Relaxed structures from a DFT study of these cases:
- an O vacancy with 2 N in place of 2 O beside it near the interface of amorphous HfO2 on amorphous In2O3
- an O vacancy near the interface of amorphous HfO2 on amorphous In2O3

They can include metastable forms and reference structures, such as a clean host or a free molecule. Learned potentials proposed many of the starting structures, and made any amorphous part.

A periodic cell (Hf40In52N2O155, charge +5, net moment 1 μB), relaxed in r2SCAN:
249
Lattice="11 0 0 0 11 0 0 0 26.2338" pbc="T T T"
O 7.761 3.811 0.055
O 9.549 7.158 0.213
Hf 7.706 8.169 0.197
O 5.841 9.446 0.284
Hf 5.817 5.39 0.359
In 1.895 5.688 0.394
O 4.06 6.35 0.446
O 0.011 4.636 0.529
O 1.027 0.866 0.611
In 9.795 0.262 0.657
O 7.697 0.968 0.771
O 2.704 3.712 1.029
O 2.744 9.724 1.099
In 4.178 8.259 1.174
In 5.699 0.335 1.409
In 0.759 2.917 1.442
O 3.75 1.286 1.607
O 6.747 7.033 1.628
O 8.691 9.384 1.626
In 10.763 8.275 1.826
O 9.897 2.023 1.938
O 1.599 7.207 1.931
In 7.895 2.846 2.078
O 5.565 4.561 2.159
In 2.101 0.152 2.48
O 6.064 1.996 2.694
In 4.163 3.044 2.744
O 0.224 10.095 3.045
O 1.007 4.807 3.131
O 4.343 7.438 3.235
O 5.654 10.143 3.233
O 1.346 1.956 3.35
O 8.168 4.639 3.281
In 7.523 9.131 3.276
In 6.313 5.99 3.481
In 2.474 6.35 3.59
In 10.107 5.319 3.681
O 9.976 7.43 3.709
In 10.279 1.417 3.957
O 8.239 1.888 4.095
O 3.473 4.491 4.245
In 6.337 0.874 4.539
O 7.038 7.61 4.527
O 2.685 10.409 4.497
O 4.271 1.935 4.68
In 4.301 8.97 4.708
In 1.549 3.559 4.785
O 10.376 3.386 4.906
O 7.901 10.318 4.942
In 0.776 9.418 4.973
O 2.188 7.809 5.128
In 8.154 3.64 5.316
O 6.253 5.025 5.446
In 8.842 7.473 5.6
O 10.735 0.34 5.678
O 9.192 5.466 5.842
In 4.726 3.628 5.865
In 3.201 0.727 6.117
O 1.293 5.274 6.081
O 5.153 10.61 6.099
O 6.648 2.404 6.158
O 1.835 2.414 6.535
O 10.351 8.723 6.463
O 4.538 7.81 6.559
In 9.023 10.448 6.616
In 2.6 6.704 6.908
In 10.659 4.669 7.141
In 5.872 6.22 7.187
O 7.544 7.74 7.247
O 3.97 5.066 7.378
In 0.331 1.357 7.52
O 4.207 2.226 7.514
O 1.882 10.566 7.512
O 9.667 2.849 7.621
In 6.031 1.261 7.737
In 5.793 9.192 7.723
O 7.436 10.677 8.046
O 10.152 10.854 8.415
In 2.862 3.474 8.512
O 1.288 7.186 8.458
In 0.363 9.05 8.517
O 6.952 4.983 8.594
O 4.717 10.729 8.809
O 9.602 5.52 8.893
O 0.971 4.197 8.969
O 5.808 7.556 9.085
In 8.537 3.551 9.246
In 8.065 6.989 9.17
O 1.583 1.71 9.335
In 2.712 10.941 9.492
O 6.538 2.239 9.568
O 9.585 8.529 9.701
In 0.395 5.919 9.941
In 8.671 10.557 9.902
In 5.795 4.278 10.188
O 3.769 3.974 10.385
O 1.374 9.635 10.356
O 9.359 1.831 10.476
In 5.648 0.512 10.554
In 0.363 2.694 10.654
O 6.739 9.812 10.771
In 5.574 7.886 11.134
O 7.727 4.158 11.203
O 7.797 7.204 11.242
O 3.709 0.528 11.286
O 3.44 7.252 11.267
O 10.651 4.385 11.53
O 5.65 5.793 11.679
O 0.447 6.955 11.687
In 9.593 8.133 11.877
In 1.916 8.463 11.991
O 8.913 10.219 12.008
In 3.636 5.355 12.121
In 8.125 2.424 12.194
O 6.37 1.197 12.428
O 1.914 2.686 12.357
In 4.057 1.886 12.741
In 7.467 5.742 12.801
O 5.794 8.648 13.128
O 4.608 3.746 13.177
In 7.05 10.257 13.171
In 10.823 5.475 13.3
O 0.076 8.971 13.323
N 1.504 3.282 13.451
O 1.874 4.596 13.482
O 9.224 6.738 13.495
In 10.119 10.857 13.543
O 3.155 8.897 13.606
N 9.305 1.847 13.782
O 0.931 0.732 14.051
O 7.226 3.755 14.109
O 3.986 6.105 14.219
O 3.948 0.95 14.535
O 6.51 6.253 14.655
O 8.864 9.483 14.738
In 2.429 10.493 14.658
O 0.756 6.619 14.83
Hf 4.659 8.057 14.751
Hf 0.012 2.343 14.907
Hf 5.332 4.461 14.932
O 6.956 0.424 15.094
O 10.355 4.206 15.318
Hf 10.556 8.221 15.281
Hf 7.848 2.278 15.364
Hf 2.4 5.711 15.6
O 1.242 9.173 15.748
O 6.296 8.623 15.847
O 3.436 3.946 15.859
O 3.89 9.823 16.145
O 5.883 2.698 16.201
Hf 4.939 0.678 16.293
O 9.479 1.136 16.269
O 9.241 6.75 16.267
O 3.366 7.265 16.367
Hf 7.185 6.979 16.536
O 0.999 2.074 16.619
Hf 8.134 10.222 16.552
O 5.711 5.448 16.818
O 8.189 3.482 17.026
O 10.135 9.682 17.022
Hf 9.585 4.921 17.114
O 1.635 5.061 17.331
Hf 2.384 8.733 17.405
O 6.354 10.902 17.493
O 3.634 1.261 17.65
Hf 2.587 3.169 17.683
Hf 10.978 0.722 17.786
O 7.936 8.546 17.754
Hf 6.378 4.048 17.999
O 0.697 7.589 17.964
O 1.526 10.471 18.095
O 7.766 5.689 18.224
O 4.445 3.566 18.475
O 10.586 4.592 18.754
O 8.528 10.665 18.757
Hf 10.075 8.697 18.89
O 1.445 1.771 19.069
O 9.974 1.833 19.101
O 3.322 9.186 19.17
Hf 6.642 9.827 19.172
Hf 1.221 5.941 19.307
O 5.92 7.973 19.323
Hf 2.967 0.273 19.47
O 3.143 6.428 19.455
O 2.162 4.014 19.596
O 9.036 7.373 19.913
O 5.041 10.87 19.923
O 6.198 4.536 20.027
Hf 0.225 3.104 20.192
Hf 7.186 6.491 20.19
O 10.552 10.125 20.202
Hf 8.927 0.758 20.516
Hf 4.146 3.79 20.49
O 0.464 7.624 20.472
Hf 4.071 7.759 20.46
O 7.22 1.94 20.621
O 3.708 1.838 20.772
O 0.319 5.059 21.134
O 7.272 10.366 21.058
O 1.959 10.868 21.248
O 8.468 5.246 21.274
O 9.587 2.624 21.431
O 5.506 6.712 21.414
Hf 5.648 0.92 21.584
Hf 0.89 9.213 21.722
Hf 9.909 6.654 21.831
Hf 7.489 3.62 21.884
O 3.215 4.798 21.944
O 1.101 2.602 22.015
O 7.812 7.686 22.012
O 2.793 8.195 21.953
O 5.396 2.982 22.149
O 9.35 0.242 22.434
O 10.038 8.644 22.596
O 4.26 0.051 22.74
Hf 2.465 1.188 22.871
Hf 8.079 9.655 22.908
Hf 1.335 4.557 22.996
O 0.742 6.621 23.072
O 6.469 4.914 23.183
Hf 6.431 6.934 23.339
Hf 10.229 1.924 23.375
O 6.789 0.465 23.523
O 8.211 2.923 23.593
Hf 4.454 4.494 23.602
O 6.161 8.97 23.595
O 3.018 2.925 23.828
O 4.508 6.561 23.81
O 1.194 9.172 23.788
O 0.812 0.737 23.886
O 9.338 6.36 23.875
Hf 2.627 7.429 23.932
O 10.793 3.805 24.05
O 2.511 5.324 24.486
Hf 5.022 10.395 24.526
Hf 10.498 7.976 24.652
O 8.602 9.08 24.793
O 3.141 0.52 24.876
O 3.538 8.979 24.948
O 9.336 1.253 25.09
Hf 7.404 1.883 25.134
O 6.883 6.643 25.338
In 9.444 4.912 25.424
O 5.048 3.895 25.463
O 1.29 7.421 25.538
O 5.487 1.152 25.626
Hf 1.758 10.204 25.56
In 3.581 2.317 25.895
O 10.871 9.538 26.221

A periodic cell (Hf40In52N2O155, charge +6), relaxed in r2SCAN:
249
Lattice="11 0 0 0 11 0 0 0 26.2338" pbc="T T T"
O 7.69 3.827 0.023
O 0.006 9.572 0.042
O 9.531 7.115 0.141
In 9.514 0.038 0.26
Hf 5.66 5.335 0.287
O 5.835 9.567 0.272
In 1.91 5.663 0.412
O 1.482 0.901 0.477
O 7.598 0.976 0.63
O 3.975 6.395 0.556
O 10.751 4.569 0.864
O 2.52 3.699 1.064
O 2.843 9.587 1.234
In 0.642 2.664 1.258
In 5.719 0.415 1.407
In 4.45 8.254 1.37
O 8.677 9.394 1.391
O 3.817 1.334 1.704
O 9.909 1.587 1.693
O 6.619 7.397 1.673
In 10.745 8.464 1.818
In 8.062 2.839 1.932
O 1.11 6.806 2.11
O 5.567 4.675 2.153
In 2.245 0.142 2.543
O 6.213 2.101 2.641
In 4.22 3.125 2.734
In 10.248 5.633 2.697
O 8.37 4.753 3.084
In 7.671 9.018 3.132
O 0.406 10.03 3.159
O 5.845 10.168 3.172
O 1.127 1.924 3.273
In 6.52 6.055 3.388
O 4.227 7.492 3.368
O 9.569 7.569 3.412
In 10.161 0.804 3.696
In 2.396 6.387 3.773
O 8.553 2.113 3.908
O 3.265 4.441 4.196
O 0.588 5.216 4.236
In 6.578 0.988 4.433
O 2.915 10.394 4.52
O 8.379 10.505 4.526
O 4.42 2.005 4.58
O 7.004 7.716 4.595
In 4.713 9.072 4.723
In 1.324 3.385 4.752
In 8.408 3.77 5.161
O 6.4 5.028 5.245
In 1.077 9.535 5.248
O 2.068 7.667 5.39
In 8.993 7.461 5.495
O 10.899 0.358 5.612
In 4.83 3.714 5.718
O 6.946 2.444 6.032
O 10.447 3.128 5.955
O 5.452 10.789 5.962
In 3.437 0.797 6.098
O 9.072 5.522 6.08
O 10.428 8.743 6.435
O 2.071 2.493 6.454
In 9.15 10.466 6.502
O 4.79 8.009 6.557
In 6.193 6.273 6.986
In 2.996 6.902 7.099
In 10.651 4.823 7.223
O 4.305 5.207 7.168
O 7.722 7.835 7.229
In 0.396 1.593 7.385
O 4.417 2.368 7.375
O 1.963 10.747 7.416
In 6.169 1.293 7.567
O 1.666 5.163 7.806
O 7.61 10.768 7.862
In 6.012 9.192 7.952
O 10.243 0.075 8.31
In 2.978 3.576 8.319
O 7.356 4.925 8.507
O 1.883 7.827 8.564
In 0.429 9.292 8.552
O 4.737 10.848 8.61
O 10.417 3.201 8.681
O 10.158 5.995 8.879
O 5.819 7.242 8.937
In 8.363 6.985 9.063
O 1.727 2.025 9.283
In 8.489 3.233 9.332
In 2.765 0.17 9.429
O 6.645 2.169 9.464
O 9.654 8.738 9.641
In 1.092 6.239 9.652
In 8.759 10.657 9.858
In 5.957 4.467 9.987
O 3.985 4.032 10.078
O 6.735 9.602 10.077
In 5.771 0.381 10.426
O 1.372 9.966 10.406
O 9.351 1.661 10.676
In 0.321 2.838 10.655
In 5.632 7.757 10.933
O 1.357 4.687 11.027
O 7.837 7.103 11.082
O 3.863 0.496 11.195
O 7.817 4.065 11.223
O 3.395 7.192 11.204
O 0.43 7.162 11.425
O 5.646 5.734 11.63
In 9.54 8.148 11.768
In 3.554 5.156 11.858
In 1.956 8.589 11.857
O 8.677 10.116 12
O 6.439 0.995 12.345
In 8.141 2.383 12.38
O 2.192 2.461 12.471
O 10.532 3.505 12.681
In 7.517 5.665 12.723
In 4.398 1.666 12.767
In 0.068 5.545 12.769
O 5.726 8.699 12.799
O 4.646 3.636 13.03
O 9.328 6.6 13.307
O 10.966 8.894 13.297
N 1.75 3.086 13.443
In 7.01 10.167 13.447
O 2.084 4.299 13.534
In 10.021 10.725 13.524
O 3.085 8.942 13.558
N 9.114 1.55 13.987
O 3.856 5.944 14.049
O 0.746 0.671 14.212
O 7.182 3.673 14.152
Hf 4.635 7.833 14.328
O 6.365 6.261 14.413
O 3.949 0.816 14.535
Hf 10.849 2.508 14.552
O 0.658 6.328 14.692
O 8.678 9.341 14.719
In 2.309 10.459 14.72
Hf 5.265 4.378 14.805
O 6.849 0.427 15.178
Hf 10.396 8.005 15.178
O 6.017 8.602 15.516
Hf 7.846 2.299 15.592
O 9.667 3.709 15.645
Hf 2.38 5.705 15.566
O 1.087 8.992 15.693
O 3.384 3.925 15.819
O 9.017 6.577 16.136
O 5.783 2.719 16.203
O 3.33 7.342 16.166
Hf 4.877 0.679 16.347
O 0.876 2.257 16.44
Hf 7.007 7.008 16.363
O 3.584 10.053 16.432
O 9.216 0.907 16.55
O 5.619 5.479 16.637
Hf 8.083 10.168 16.58
O 9.876 9.16 16.954
Hf 9.281 4.856 17.258
Hf 2.306 8.709 17.323
O 7.948 3.339 17.436
O 1.669 5.137 17.352
Hf 10.97 0.915 17.641
Hf 2.465 3.19 17.613
O 7.388 8.516 17.643
O 6.34 10.972 17.554
O 3.534 1.356 17.675
Hf 6.156 4.128 17.979
O 0.718 7.524 18.058
O 1.194 10.382 18.112
O 7.556 5.764 18.186
O 4.266 3.68 18.465
O 10.521 4.608 18.759
O 8.552 10.376 18.846
O 1.35 1.797 18.973
Hf 10.199 8.765 18.969
O 9.911 1.774 19.098
O 3.079 9.078 19.223
Hf 6.555 9.791 19.159
Hf 1.168 5.938 19.326
Hf 2.813 0.244 19.368
O 5.745 8.005 19.475
O 2.001 3.991 19.618
O 3.162 6.212 19.66
O 9.031 7.395 19.826
O 4.863 10.853 19.765
O 6.059 4.625 20.012
Hf 7.106 6.563 20.14
Hf 0.116 3.118 20.172
O 10.511 10.144 20.413
Hf 8.849 0.705 20.495
O 7.128 1.942 20.547
Hf 3.961 3.95 20.453
Hf 3.973 7.723 20.525
O 0.463 7.655 20.57
O 3.583 1.881 20.658
O 7.109 10.418 21.091
O 0.189 5.102 21.177
O 1.983 10.861 21.242
Hf 5.426 1.016 21.3
O 8.306 5.334 21.316
O 9.472 2.673 21.372
O 5.465 6.694 21.531
Hf 7.366 3.623 21.788
Hf 9.819 6.72 21.812
Hf 0.868 9.252 21.806
O 7.733 7.803 21.93
O 0.99 2.666 22.033
O 5.246 3.047 22.044
O 3.073 4.832 22.043
O 2.776 8.152 22.075
O 9.229 0.306 22.436
O 4.394 0.068 22.685
O 10.014 8.673 22.659
Hf 2.4 1.174 22.842
Hf 8.064 9.678 22.934
Hf 1.203 4.595 23.033
O 0.568 6.602 23.232
Hf 10.147 1.991 23.298
O 6.421 4.779 23.299
Hf 6.55 6.78 23.326
O 8.067 2.834 23.453
Hf 4.375 4.429 23.611
O 0.706 0.736 23.727
O 6.888 0.265 23.806
O 9.055 6.476 23.816
O 2.928 2.876 23.878
O 1.218 9.134 23.869
O 4.58 6.466 23.964
Hf 2.696 7.391 24.008
O 6.442 8.748 24.071
O 10.658 3.882 24.153
O 2.436 5.307 24.539
Hf 5.068 10.409 24.512
O 3.118 0.374 24.723
Hf 10.531 7.966 24.67
O 8.834 9.322 24.878
O 3.638 8.908 24.964
O 9.305 1.459 25.06
Hf 7.279 1.907 25.053
In 9.273 5.034 25.436
O 6.926 6.5 25.449
O 4.868 3.843 25.525
O 5.331 1.194 25.59
O 1.355 7.454 25.646
Hf 1.924 10.044 25.659
In 3.367 2.171 25.921
Hf 7.527 8.3 26.144

A periodic cell (Hf40In52N2O155, charge +4), relaxed in r2SCAN:
249
Lattice="11 0 0 0 11 0 0 0 26.2338" pbc="T T T"
O 7.75 3.796 0.054
O 9.539 7.148 0.222
Hf 7.696 8.151 0.2
O 5.829 9.433 0.293
Hf 5.806 5.377 0.356
In 1.886 5.675 0.398
O 0 4.624 0.521
O 4.05 6.337 0.454
O 1.017 0.859 0.608
In 9.786 0.25 0.661
O 7.689 0.955 0.773
O 2.694 3.7 1.027
O 2.736 9.719 1.099
In 4.162 8.247 1.182
In 5.691 0.325 1.416
In 0.747 2.909 1.436
O 3.744 1.28 1.612
O 6.735 7.015 1.625
O 8.68 9.377 1.625
In 10.759 8.269 1.828
O 9.884 2.016 1.94
O 1.601 7.206 1.931
In 7.883 2.843 2.083
O 5.567 4.55 2.161
In 2.091 0.15 2.476
O 6.061 1.984 2.699
In 4.162 3.039 2.743
O 0.217 10.094 3.043
O 0.998 4.808 3.115
O 4.34 7.438 3.243
O 5.649 10.144 3.244
O 1.337 1.957 3.341
O 8.161 4.636 3.282
In 7.519 9.14 3.28
In 6.311 5.985 3.485
In 2.463 6.353 3.6
In 10.099 5.32 3.683
O 9.975 7.431 3.705
In 10.271 1.428 3.961
O 8.232 1.899 4.109
O 3.474 4.494 4.235
O 7.043 7.61 4.519
O 2.682 10.427 4.492
In 6.332 0.876 4.562
O 4.276 1.944 4.681
In 4.295 8.975 4.721
In 1.549 3.566 4.769
O 10.375 3.395 4.906
O 7.904 10.325 4.942
In 0.777 9.44 4.977
O 2.198 7.837 5.12
In 8.149 3.645 5.336
O 6.257 5.032 5.459
In 8.842 7.488 5.601
O 10.735 0.358 5.681
O 9.192 5.479 5.823
In 4.726 3.636 5.869
O 1.288 5.315 6.03
In 3.203 0.741 6.12
O 5.138 10.606 6.108
O 6.645 2.401 6.179
O 1.838 2.428 6.509
O 10.351 8.745 6.456
O 4.542 7.822 6.575
In 9.023 10.468 6.623
In 2.605 6.721 6.897
In 10.669 4.688 7.116
In 5.873 6.229 7.215
O 7.543 7.759 7.241
O 3.967 5.083 7.359
In 0.334 1.397 7.522
O 4.204 2.243 7.517
O 1.892 10.592 7.512
O 9.661 2.882 7.619
In 6.034 1.298 7.8
In 5.789 9.219 7.751
O 7.441 10.7 8.043
O 1.308 7.237 8.437
O 10.155 10.893 8.412
In 2.883 3.508 8.53
In 0.38 9.098 8.512
O 6.957 4.993 8.624
O 9.609 5.566 8.843
O 0.986 4.25 8.914
O 4.747 10.773 8.857
O 5.825 7.568 9.093
In 8.077 7.023 9.167
O 1.597 1.763 9.31
In 8.573 3.599 9.281
In 2.733 0.004 9.493
O 6.541 2.251 9.62
O 9.598 8.56 9.673
In 0.397 5.967 9.898
In 8.67 10.591 9.907
In 5.827 4.275 10.248
O 1.395 9.688 10.339
O 3.79 4.045 10.371
O 9.39 1.878 10.489
In 5.655 0.539 10.663
In 0.372 2.761 10.651
O 6.749 9.809 10.761
O 7.762 4.165 11.237
O 7.851 7.216 11.246
In 5.612 7.901 11.155
O 3.698 0.568 11.315
O 3.491 7.297 11.279
O 10.604 4.501 11.43
O 0.494 7.031 11.629
O 5.698 5.814 11.714
In 9.64 8.174 11.855
In 1.958 8.52 11.962
O 8.973 10.242 11.989
In 3.673 5.396 12.142
O 1.869 2.841 12.216
In 8.176 2.433 12.255
O 6.534 1.133 12.454
In 3.747 1.97 12.783
In 7.552 5.753 12.799
O 4.637 3.73 13.147
In 10.927 5.53 13.221
O 5.823 8.631 13.159
In 7.116 10.218 13.2
O 0.103 8.994 13.325
N 1.49 3.425 13.42
O 1.949 4.795 13.435
O 9.316 6.783 13.495
O 3.158 8.94 13.598
In 10.167 10.88 13.551
N 9.396 1.856 13.849
O 1.013 0.77 13.918
O 7.255 3.664 14.089
O 4.101 6.136 14.263
O 3.942 0.967 14.536
Hf 0.188 2.491 14.738
O 6.687 6.128 14.685
O 8.835 9.494 14.697
In 2.415 10.512 14.68
Hf 4.624 8.12 14.776
Hf 5.395 4.423 14.898
O 0.767 6.627 14.875
O 6.928 0.407 15.119
Hf 10.53 8.199 15.253
Hf 7.891 2.224 15.403
O 10.37 4.217 15.363
Hf 2.442 5.693 15.566
O 1.212 9.2 15.746
O 3.449 3.916 15.831
O 6.294 8.587 15.847
O 3.892 9.822 16.131
O 5.9 2.687 16.221
Hf 4.954 0.683 16.277
O 9.241 6.753 16.288
O 9.294 0.998 16.403
O 3.341 7.282 16.363
O 0.968 2.051 16.544
Hf 7.177 6.942 16.541
Hf 8.109 10.193 16.55
O 5.683 5.433 16.806
O 8.188 3.49 17.028
O 10.102 9.601 17.001
Hf 9.593 4.917 17.103
O 1.674 5.058 17.32
Hf 2.326 8.715 17.399
O 6.332 10.871 17.514
O 3.626 1.238 17.64
Hf 10.953 0.726 17.724
Hf 2.582 3.157 17.653
O 7.904 8.511 17.787
Hf 6.361 4.039 17.985
O 0.688 7.57 17.99
O 1.469 10.454 18.107
O 7.734 5.676 18.236
O 4.427 3.551 18.467
O 10.601 4.562 18.744
O 8.531 10.578 18.805
Hf 10.027 8.69 18.89
O 1.433 1.773 19.014
O 9.971 1.782 19.102
O 3.28 9.16 19.161
Hf 6.627 9.79 19.175
Hf 1.218 5.92 19.305
O 5.891 7.946 19.336
Hf 2.943 0.256 19.448
O 3.144 6.385 19.487
O 2.151 3.99 19.595
O 9.034 7.329 19.92
O 5.009 10.83 19.93
O 6.179 4.511 20.03
Hf 0.218 3.078 20.176
Hf 7.17 6.464 20.186
O 10.523 10.078 20.251
Hf 8.921 0.718 20.523
Hf 4.124 3.776 20.478
O 0.461 7.589 20.494
Hf 4.055 7.747 20.46
O 7.209 1.909 20.621
O 3.694 1.818 20.76
O 0.303 5.03 21.137
O 7.238 10.347 21.076
O 1.943 10.852 21.238
O 8.448 5.222 21.284
O 9.578 2.596 21.425
O 5.489 6.69 21.422
Hf 5.626 0.894 21.568
Hf 0.872 9.191 21.719
Hf 9.901 6.628 21.827
Hf 7.469 3.592 21.878
O 3.199 4.773 21.949
O 1.092 2.578 22.008
O 7.797 7.67 22.012
O 2.789 8.18 21.964
O 5.378 2.958 22.146
O 9.329 0.22 22.449
O 10.026 8.616 22.608
O 4.25 0.034 22.745
Hf 2.453 1.166 22.862
Hf 8.061 9.63 22.914
Hf 1.324 4.535 22.993
O 0.731 6.593 23.08
O 6.456 4.888 23.189
Hf 6.417 6.909 23.334
Hf 10.219 1.904 23.368
O 6.779 0.438 23.545
O 8.198 2.899 23.588
Hf 4.442 4.47 23.599
O 6.148 8.943 23.61
O 3.004 2.901 23.829
O 4.497 6.537 23.82
O 1.181 9.151 23.792
O 0.803 0.715 23.881
O 9.325 6.34 23.881
Hf 2.616 7.407 23.933
O 10.781 3.78 24.048
O 2.498 5.302 24.49
Hf 5.013 10.379 24.532
Hf 10.486 7.955 24.655
O 8.594 9.065 24.8
O 3.13 0.502 24.878
O 3.526 8.96 24.951
O 9.332 1.243 25.095
Hf 7.394 1.857 25.131
O 6.875 6.626 25.338
In 9.43 4.887 25.417
O 5.032 3.88 25.467
O 1.28 7.405 25.543
O 5.473 1.138 25.635
Hf 1.748 10.185 25.554
In 3.567 2.3 25.894
O 10.864 9.526 26.225

A periodic cell (Hf40In52N2O155, charge +5, net moment 1 μB), relaxed in r2SCAN:
249
Lattice="11 0 0 0 11 0 0 0 26.2338" pbc="T T T"
O 7.696 3.826 0.02
O 0.012 9.572 0.047
O 9.529 7.112 0.136
In 9.517 0.038 0.255
Hf 5.658 5.344 0.286
O 5.839 9.569 0.269
In 1.91 5.667 0.41
O 1.488 0.905 0.475
O 7.604 0.977 0.628
O 3.974 6.404 0.557
O 10.755 4.571 0.857
O 2.524 3.703 1.063
O 2.849 9.589 1.232
In 0.648 2.667 1.264
In 5.724 0.418 1.405
In 4.459 8.259 1.381
O 8.682 9.393 1.388
O 3.822 1.338 1.703
O 9.915 1.585 1.689
O 6.618 7.392 1.666
In 10.756 8.481 1.835
In 8.07 2.844 1.931
O 1.111 6.816 2.106
O 5.566 4.679 2.152
In 2.251 0.143 2.548
O 6.221 2.104 2.638
In 4.219 3.132 2.734
In 10.241 5.643 2.685
O 8.365 4.763 3.076
In 7.68 9.024 3.133
O 0.417 10.04 3.173
O 5.848 10.162 3.16
O 1.135 1.932 3.275
In 6.518 6.06 3.394
O 4.233 7.491 3.373
O 9.569 7.577 3.413
In 10.169 0.806 3.696
In 2.391 6.392 3.774
O 8.572 2.132 3.904
O 3.265 4.45 4.201
O 0.589 5.202 4.205
In 6.582 0.995 4.432
O 2.933 10.399 4.511
O 8.381 10.52 4.518
O 4.426 2.017 4.573
O 7.006 7.727 4.591
In 4.728 9.072 4.731
In 1.317 3.386 4.769
In 8.415 3.775 5.169
O 6.407 5.032 5.251
In 1.107 9.569 5.303
O 2.065 7.673 5.386
In 8.994 7.465 5.508
O 10.895 0.38 5.618
In 4.829 3.724 5.718
O 5.459 10.8 5.944
O 6.958 2.44 6.028
O 10.445 3.13 5.99
In 3.45 0.804 6.095
O 9.095 5.523 6.067
O 10.422 8.757 6.437
O 2.073 2.481 6.452
In 9.151 10.485 6.502
O 4.795 8.013 6.566
In 6.197 6.263 7.012
In 2.996 6.899 7.091
O 4.314 5.212 7.173
O 7.72 7.823 7.235
In 10.647 4.82 7.259
In 0.398 1.603 7.418
O 4.425 2.377 7.364
O 1.967 10.707 7.365
In 6.177 1.298 7.571
O 1.68 5.162 7.785
O 7.605 10.759 7.856
In 6.016 9.188 7.975
O 10.242 0.071 8.311
In 2.982 3.572 8.335
O 7.374 4.92 8.528
O 1.887 7.842 8.547
In 0.386 9.263 8.56
O 4.739 10.857 8.592
O 10.461 3.221 8.75
O 10.181 6.072 8.843
O 5.826 7.24 8.953
In 8.348 6.979 9.085
O 1.749 1.989 9.256
In 2.759 0.12 9.4
In 8.524 3.212 9.377
O 6.651 2.166 9.459
In 1.11 6.26 9.648
O 9.623 8.741 9.659
In 8.74 10.659 9.876
In 5.969 4.448 10.015
O 4.004 3.986 10.092
O 6.712 9.611 10.087
In 5.753 0.396 10.441
O 1.353 9.943 10.39
O 9.319 1.619 10.679
In 0.439 2.817 10.75
O 1.409 4.715 10.972
In 5.608 7.737 10.957
O 7.822 7.098 11.1
O 3.832 0.413 11.183
O 7.798 4.054 11.231
O 3.385 7.18 11.202
O 0.423 7.159 11.433
O 5.628 5.719 11.65
In 9.531 8.132 11.792
In 3.506 5.12 11.878
In 1.95 8.583 11.858
O 8.651 10.1 12.018
O 6.379 1.026 12.354
In 8.132 2.369 12.382
O 2.142 2.518 12.389
O 10.462 3.51 12.628
In 4.224 1.691 12.718
In 7.524 5.651 12.738
In 0.111 5.52 12.785
O 5.712 8.699 12.814
O 4.628 3.63 13.041
O 9.345 6.573 13.306
O 10.953 8.899 13.306
In 6.975 10.199 13.432
N 1.81 3.067 13.539
In 9.999 10.723 13.534
O 1.954 4.418 13.565
O 3.067 8.931 13.565
N 9.124 1.557 13.989
O 3.886 5.947 14.062
O 0.736 0.667 14.189
O 7.189 3.686 14.158
Hf 4.625 7.835 14.346
O 6.38 6.269 14.426
O 3.97 0.785 14.51
Hf 10.894 2.531 14.5
O 0.637 6.385 14.745
O 8.653 9.336 14.725
In 2.306 10.471 14.71
Hf 5.265 4.371 14.795
O 6.85 0.431 15.181
Hf 10.397 8.014 15.183
Hf 2.367 5.672 15.521
O 5.999 8.6 15.548
Hf 7.869 2.3 15.581
O 9.7 3.711 15.633
O 1.071 9.042 15.704
O 3.397 3.905 15.824
O 9.012 6.584 16.14
O 3.299 7.332 16.148
O 5.796 2.713 16.21
Hf 4.882 0.682 16.326
O 0.879 2.244 16.433
Hf 7.002 7.004 16.365
O 3.579 10.055 16.433
O 9.196 0.897 16.567
O 5.617 5.476 16.643
Hf 8.069 10.162 16.573
O 9.871 9.173 16.966
Hf 9.3 4.857 17.234
O 1.67 5.126 17.337
Hf 2.302 8.704 17.3
O 7.965 3.348 17.422
Hf 10.967 0.908 17.624
Hf 2.47 3.183 17.591
O 6.325 10.958 17.553
O 3.538 1.349 17.67
O 7.394 8.511 17.658
Hf 6.163 4.121 17.967
O 0.71 7.52 18.051
O 1.179 10.373 18.133
O 7.561 5.759 18.186
O 4.273 3.669 18.465
O 10.523 4.604 18.755
O 8.543 10.374 18.862
O 1.35 1.79 18.968
Hf 10.203 8.77 18.966
O 9.914 1.767 19.094
O 3.077 9.067 19.213
Hf 6.553 9.787 19.156
Hf 1.17 5.932 19.305
Hf 2.808 0.239 19.352
O 5.744 7.999 19.476
O 2.002 3.987 19.611
O 3.165 6.2 19.659
O 9.042 7.388 19.828
O 4.856 10.845 19.767
O 6.065 4.622 20.009
Hf 7.112 6.558 20.125
Hf 0.12 3.114 20.159
Hf 3.96 3.952 20.442
O 10.506 10.143 20.423
Hf 8.85 0.702 20.491
O 7.127 1.942 20.54
Hf 3.97 7.719 20.515
O 0.472 7.656 20.567
O 3.579 1.881 20.657
O 7.101 10.422 21.099
O 0.191 5.103 21.172
O 1.989 10.856 21.24
Hf 5.422 1.017 21.288
O 8.305 5.337 21.319
O 9.474 2.675 21.366
O 5.466 6.689 21.527
Hf 7.365 3.624 21.779
Hf 9.824 6.721 21.802
Hf 0.87 9.251 21.802
O 7.735 7.807 21.925
O 0.992 2.666 22.028
O 5.246 3.049 22.039
O 3.073 4.832 22.042
O 2.783 8.151 22.074
O 9.228 0.308 22.436
O 4.405 0.076 22.687
O 10.017 8.671 22.659
Hf 2.403 1.175 22.833
Hf 8.066 9.677 22.929
Hf 1.204 4.598 23.023
O 0.574 6.605 23.229
Hf 10.149 1.992 23.29
O 6.425 4.777 23.299
Hf 6.551 6.779 23.314
O 8.066 2.829 23.445
Hf 4.377 4.428 23.606
O 0.709 0.738 23.721
O 6.898 0.257 23.822
O 9.06 6.477 23.811
O 2.934 2.873 23.876
O 1.22 9.136 23.868
O 4.582 6.465 23.962
Hf 2.699 7.389 24.003
O 10.658 3.884 24.145
O 6.446 8.744 24.069
O 2.436 5.306 24.537
Hf 5.073 10.409 24.512
O 3.121 0.373 24.721
Hf 10.533 7.965 24.668
O 8.84 9.322 24.877
O 3.641 8.908 24.959
O 9.312 1.464 25.057
Hf 7.285 1.907 25.051
In 9.275 5.034 25.429
O 6.928 6.498 25.442
O 4.868 3.85 25.525
O 5.334 1.198 25.589
O 1.358 7.455 25.642
Hf 1.929 10.043 25.657
In 3.368 2.171 25.919
Hf 7.532 8.296 26.139
